Computed values

crystal & system & method & remark & result \\
\hline
•Ge(Ge)_3 with added OH near the interface between HfO$_2$ and Ge(001) & depth 0.6 Å in the Ge, lower (001) face against HfO$_2$, interface 2 & r²SCAN & one site in one model; the passivant also bonds to other atoms; its depth differs with its charge; this method missed its lab check & O–H bond length in charge state 0 0.977 angstrom; harmonic O–H stretching wavenumber in charge state 0 3544 cm-1; O-H stretch wavenumber with anharmonic correction, charge 0 3337 cm-1; harmonic vibrational frequency of the O-D stretch, charge 0 2580 cm-1; anharmonic O-D stretch wavenumber at charge state 0 2470 cm-1 \\
GaN & Li$_\text{i}$–Mn$_\text{Ga}$ center, charge 0, spin 5/2, about Cs symmetry, nucleus: Ga with 4 N at 1.93 to 1.96 Å, 3.14 Å from the atom with the most spin, mean of 2 alike & DD-PBE0 on HSE06 geometries & the isotropic part lacks core polarization & Fermi contact term for ⁶⁹Ga 7.10 MHz; ⁶⁹Ga anisotropic hyperfine parameter b (A∥ = a + 2b) 0.59 MHz \\
Si$_{0.5}$Ge$_{0.5}$(100)(2×1) with two Cl per dimer (one on each atom) & etch step (*Si)2SiCl2 + H(g) → (*Si)SiHCl2 + *Si• (H• breaking the Si-Si back bond; once the site has reacted with 1 Cl2), at a site with one Si that starts bonded to Cl at 2.04, Cl at 2.06, Si at 2.33 and Si at 2.33 Å, whose 2.33 Å bond breaks, 1.22 nm² cell & r2SCAN+rVV10 & includes the strain of a crowded layer; one random arrangement of the alloy & change in outward dipole moment per cell after the reaction step and removal of any gaseous product, relative to the surface before the step 0.06 e Å \\
gaseous AlC9H23N2O in the saturated vapor over solid Al2(C7H17N2O)2(Me)4 (C7H17N2O has SMILES CN(C)CC([O-])CN(C)C) & molecular crystal, sp. gr. P$\bar{1}$, primitive cell with 1 formula unit, packing borrowed from the In analogue (hypothetical), fully ordered model of a disordered crystal & r2SCAN+rVV10//rev-vdW-DF2 & the same calculation in rev-vdW-DF2 missed its lab check on differences between like compounds; melting and decomposition are ignored & amount fraction at the temperature at which the equilibrium vapour pressure is 1 Torr 0.053 \\
a-In-Zn-O (cation ratio In:Zn = 1:3) & O atom (bonded to 3 Zn; 3.50 Å from the defect) at an O vacancy with one H 3.7 Å away (charge -1; as H on metal; the missing O was bonded to 4 Zn; the metals nearest to the vacant site are Zn at 1.3 Å, Zn at 1.7 Å, Zn at 1.7 Å, Zn at 2.8 Å and In at 3.3 Å) & r²SCAN & not checked against measurements; a learned potential made the glass; it may ionize in a larger cell; metals trap two of the electrons, and in HSE06 such forms are almost never as stable as charge +1; includes a lasting rearrangement of the glass; without the cell's charged background, about 0.2 eV higher per unit of positive charge; with the core hole its sign may differ & O 1s binding energy shift in the initial-state approximation, relative to the O mean in the pristine film -0.40 eV; initial-state oxygen 1s core-electron binding energy minus that of the same atom without the defect 0.09 eV \\
otherwise H-covered Ge(110) & reaction BCl3(g) → BCl2* + Cl* (dissociative adsorption) at two bonded surface atoms (bare Ge and bare Ge), 1.36 nm² cell & RPBE//r2SCAN+rVV10 & not checked against measurements & E$_{ads}$ before reaction (negative = bound) 0.23 eV; E$_{rxn}$ (product vs. separated reactants) -0.31 eV \\
amorphous Ga-Zn oxide (Ga:Zn = 1:2) & Zn atom (bonded to 4 O; 3.89 Å from the defect) at an O vacancy holding one H (charge +1; as H on metal; the missing O was bonded to 1 Ga and 3 Zn; nearest metals Ga at 1.7 Å, Zn at 2.2 Å, Zn at 2.3 Å, Zn at 2.6 Å and Zn at 3.4 Å) & r²SCAN & such values missed their lab check; a learned potential made the glass & ⁶⁷Zn quadrupolar coupling constant C_Q 23.5 MHz; electric field gradient asymmetry parameter 0.31 \\
reaction IrO(MeCp)* → IrO* + (MeCp)* on Ir(100) & - & harmonic transition-state theory on rev-vdW-DF2 & this method missed its lab check on barriers; an adsorbate's ring lies on the surface, and has nearly left its metal & log10 k$_f$(200 °C) in s⁻¹ 10.6; log10 k$_f$(300 °C) in s⁻¹ 11.0; log10 k$_f$(400 °C) in s⁻¹ 11.3 \\